Calculated properties

1. an isolated pair of neutral Al and Pb atoms, lowest electronic state found, relative to the separate atoms: scalar-relativistic MP2 (remark: not checked against measurements; lacks spin-orbit coupling, which matters here) pair interaction energy at an interatomic distance of 1 Å 136.1 eV, pair interaction energy at an interatomic distance of 1.1 Å 87.65 eV, pair interaction energy at an interatomic distance of 1.2 Å 57.52 eV, pair interaction energy at an interatomic distance of 1.3 Å 38.28 eV, pair interaction energy at an interatomic distance of 1.4 Å 25.63 eV, pair interaction energy at an interatomic distance of 1.5 Å 17.12 eV
2. silicon-I, substitutional Gd impurity, q = +1, Gd relaxed off-site, no electron–phonon scattering, defect density 1e20 cm⁻³: HSE06 (partly with r2SCAN force constants) + T-matrix and Boltzmann transport (remark: the same calculation in r2SCAN missed its lab check on dopants that give free carriers; from a small supercell, whose images affect the defect strongly) mean rate of pure mass-difference scattering of phonons by defects at 1 THz 0.70 ns⁻¹, mean rate of pure mass-difference scattering of phonons by defects at 1.5 THz 5.5 ns⁻¹, mean rate of pure mass-difference scattering of phonons by defects at 2 THz 41 ns⁻¹, mean rate of pure mass-difference scattering of phonons by defects at 3 THz 260 ns⁻¹, mean rate of pure mass-difference scattering of phonons by defects at 4 THz 81 ns⁻¹, mean rate of pure mass-difference scattering of phonons by defects at 6 THz 69 ns⁻¹
3. amorphous InGaZnO4 generated with a cooling rate of 3 K/ps, In atom (bonded to 4 O and 1 H; to 5 O without the defect; 2.13 Å from the defect) at an O vacancy holding two H (charge 0; as two H on metals; the missing O was bonded to 3 In and 1 Zn; nearest metals Zn at 1.9 Å, In at 2.2 Å, In at 2.2 Å, In at 2.3 Å and Ga at 3.1 Å): HSE06 on r2SCAN geometries (remark: such values missed their lab check, which had only other elements; a learned potential made the glass) quadrupole coupling constant C_Q of ¹¹⁵In 192 MHz
4. the sublimation 1/2 Zn2(C10H24N3O)2(Me)2(s) → ZnC11H27N3O(g) (C10H24N3O has SMILES CN(C)CC([O-])(CN(C)C)CN(C)C), molecular crystal, space group P21/c, 2 formula units per primitive cell: rev-vdW-DF2 (remark: this method missed its lab check on differences between like compounds) zero-point contribution to ΔH_sub -4.9 kJ/mol